Computed values

Formula & Case & Functional & Remark & Impurity segregation energy with respect to the substitutional position in bulk Cu (negative = attractive) [eV] \\
\hline
Mn solute at the Σ5(310)[001] STGB in fcc Cu & replacing the least crowded copper atom, one solute atom for every 0.81 nm² & r2SCAN & this method missed its lab check & -0.56 \\